Task: estimate the GGA-PBEsol result for SrGa4 [I4/mmm, tetragonal].
Answer: resistivity times mean free path, ρλ (along c) 45.37 10⁻¹⁶ Ω m²

Q: What does GGA-PBEsol give for α-Mg (P = 1.5 GPa)?
A: The resistivity times mean free path, ρλ (along c) is 8.907 10⁻¹⁶ Ω m².